First-principles data

Formula & Case & Functional & Remark & Result \\
\hline
reaction star-C4* → CCC* + C* on Al-terminated θ-CuAl2(001) & star-C4: three bare carbon atoms around a fourth & harmonic transition-state theory on RPBE//rev-vdW-DF2 & the surface itself rearranges & log10(k_1/s⁻¹), forward step, T = 200 °C 7.0; log10(k_1/s⁻¹), forward step, T = 300 °C 8.1; log10(k_1/s⁻¹), forward step, T = 400 °C 8.9; log10 of the reverse rate coefficient in s⁻¹ per surface site at 300 °C, for unit coverages of the reacting species -3.8 \\
dangling bond on a germanium atom with two Ge and one O nearest neighbors, in the vicinity of the Al2O3/Ge(001) interface & 0.3 Å into the Ge from interface 2, the lower (001) face of Ge against Al2O3, total charge 0, reaction: Ge• + H2 → Ge-H + H & HSE06 + transition-state theory with a kT/h prefactor & one path at one site in one model; the released atom ends up bonded, not free; an end point may not be fully relaxed; more than one step, with one saddle converged; not checked against measurements & common logarithm of the zero-point-corrected back-reaction rate in s⁻¹ at 125 °C 4.7; common logarithm of the zero-point-corrected back-reaction rate in s⁻¹ at 400 °C 8.3 \\